First-principles data

Q: What does PBEsol on HSE06 geometries give for a pair made of fluorine replacing oxygen and a missing magnesium atom in MgO (charge +1, spin 1, about Cs symmetry, nucleus: Mg with 6 O at 2.00 to 2.24 Å, 4.8 Å from the atom with the most spin) (remark: HSE06, which gave the structure, may spread the hole too far)?
A: The C_Q(²⁵Mg) is 1.81 MHz and the net unpaired spin inside the atomic Voronoi polyhedron is 0.005 electrons.

Q: What does r²SCAN on HSE06 geometries give for a pair made of magnesium replacing aluminum and interstitial hydrogen in AlN (charge +1, spin 1/2, about Cs symmetry, nucleus: Mg with 4 N at 1.98 to 2.23 Å, part of the defect, 2.23 Å from the atom with the most spin) (remark: the sign means little, as η is near 1)?
A: The C_Q(²⁵Mg) is -16.0 MHz.

Task: estimate the HSE06 result for a pair made of fluorine replacing oxygen and magnesium replacing zirconium in monoclinic ZrO2 (charge 0, spin 1/2, on the O site with 3 Zr at a mean 2.09 Å, about C1 symmetry, nucleus: Mg with 1 F at 2.06 Å and 6 O at 2.14 to 2.45 Å, part of the defect, 2.18 Å from the atom with the most spin) (remark: this charge is never the stable one).
Answer: C_Q(²⁵Mg) -4.42 MHz, η_Q 0.83, net unpaired spin inside the atomic Voronoi polyhedron -0.003 electrons, site-projected net spin of s character (PAW sphere) -0.001 electrons and PAW-sphere p spin population of the atom -0.001 electrons

Q: What does HSE06 give for Mg on Ga's site next to Zn on Ga's site in β-Ga2O3 (space group C2/m) (charge 0, spin 1, on the Ga site with 4 O at a mean 1.84 Å and the Ga site with 6 O at a mean 2.00 Å, about C1 symmetry, nucleus: Mg with 6 O at 2.01 to 2.13 Å, part of the defect, 2.07 Å from the atom with the most spin) (remark: the ground state is unsure)?
A: The C_Q(²⁵Mg) is -4.43 MHz, the η_Q is 0.84, the net unpaired spin inside the atomic Voronoi polyhedron is -0.004 electrons, the site-projected net spin of s character (PAW sphere) is -0.001 electrons and the PAW-sphere p spin population of the atom is -0.001 electrons.

Task: estimate the HSE06 result for a pair made of magnesium replacing boron and oxygen replacing nitrogen in hexagonal BN (at the measured lattice, charge -1, spin 1/2, about Cs symmetry, nucleus: Mg with 3 N at 1.92 to 2.29 Å and 1 O at 2.01 Å, part of the defect, 2.39 Å from the atom with the most spin).
Answer: C_Q(²⁵Mg) 15.8 MHz, η_Q 0.51, net unpaired spin inside the atomic Voronoi polyhedron 0.167 electrons, site-projected net spin of s character (PAW sphere) 0.021 electrons, PAW-sphere p spin population of the atom 0.023 electrons and N_d↑ − N_d↓ in the atom's PAW sphere 0.006 electrons

Task: estimate the DD-PBE0 on HSE06 geometries result for a pair made of copper replacing zinc and magnesium replacing zinc in ZnO (charge +1, spin 1, about C1 symmetry, nucleus: Mg with 4 O at 1.95 to 1.97 Å, part of the defect, 3.29 Å from the atom with the most spin).
Answer: C_Q(²⁵Mg) 2.91 MHz and net unpaired spin inside the atomic Voronoi polyhedron -0.001 electrons

Q: What does PBEsol on HSE06 geometries give for Mg on In's site next to Sn on In's site in bixbyite In2O3 (space group Ia-3) (charge +1, spin 1/2, on the In site with 6 O at a mean 2.18 Å and the In site with 6 O at a mean 2.19 Å, about C1 symmetry, nucleus: Mg with 6 O at 2.09 to 2.24 Å, part of the defect, 2.09 Å from the atom with the most spin)?
A: The C_Q(²⁵Mg) is 5.27 MHz and the net unpaired spin inside the atomic Voronoi polyhedron is -0.005 electrons.

Q: What does DD-PBE0 on HSE06 geometries give for a pair made of germanium replacing silicon and magnesium replacing silicon in β-Si3N4 (charge -1, spin 1/2, about Cs symmetry, nucleus: Mg with 4 N at 1.92 to 2.00 Å, part of the defect, 2.0 Å from the atom with the most spin)?
A: The C_Q(²⁵Mg) is 10.0 MHz and the net unpaired spin inside the atomic Voronoi polyhedron is -0.001 electrons.